Computed values

amorphous Si73Ca27 oxynitride with 35% N; r²SCAN+rVV10 (remark: a learned potential made the glass); material density: 2.757 g/cm³; Young's modulus (Y): 98.876 GPa; mean cation coordination number: 4.551; mean bond length: 1.947 Å; formation energy E_f: -2.383 eV per atom
Ge0.31Sb0.31Se0.38 glass; r²SCAN+rVV10 (remark: a learned potential made the glass); material density: 5.19 g/cm³